Q: What does r2SCAN give for YMg2Zn4 in Immm, No. 71?
A: The shear modulus is 28.6 GPa, the modulus of elasticity is 74.2 GPa, the Poisson's ratio ν is 0.30, the theoretical density is 4.97 g/cm^3, the bulk modulus −V(∂P/∂V) is 58.4 GPa and the Ranganathan–Ostoja-Starzewski anisotropy index is 1.9.

Q: What does r2SCAN give for Ba2IrCuGa6 in R-3m, No. 166?
A: The spectral position of the reflectivity minimum is 670 nm and the R at the reflectance dip is 52 %.

Q: What does r2SCAN+rVV10 give for Sn2BiAs in R-3m, No. 166?
A: The N_5s(EF) of Sn in states/(eV·Sn atom) is 0.11, the N_5p(EF) of Sn in states/(eV·Sn atom) is 0.29, the N_6s(EF) of Bi in states/(eV·Bi atom) is 0.019, the N_6p(EF) of Bi in states/(eV·Bi atom) is 0.59, the N_4s(EF) of As in states/(eV·As atom) is 0.046 and the N_4p(EF) of As in states/(eV·As atom) is 0.27.

Q: What does r2SCAN+rVV10 give for Sr2CaGeN in P4/mmm, No. 123?
A: The bulk modulus −V(∂P/∂V) is 52.0 GPa.

Q: What does r2SCAN give for Pd4Cu3In in P4/mmm, No. 123?
A: The average Bader volume per Pd atom is 16.3 Å³, the average Bader volume per Cu atom is 11.4 Å³ and the average Bader volume per In atom is 14.2 Å³.

Task: estimate the r2SCAN+U shifted to the HSE06 gap result for K4CrO4 in P-1, No. 2.
Answer: static refractive index n(0) 1.70, ε_inf 2.87, refractive index at a wavelength of 589 nm 1.73, birefringence Δn at long wavelengths 0.030, birefringence value (Δn) at λ = 589 nm 0.035 and Abbe no. 22

Task: estimate the r2SCAN result for Y3Pd4As4 in Immm, No. 71.
Answer: Re(ε) at 633 nm 9.3 and imaginary dielectric function ε2(633 nm) 13

Q: What does r2SCAN give for V2FeCo in P4/mmm, No. 123?
A: The formation enthalpy is -0.07 eV/atom.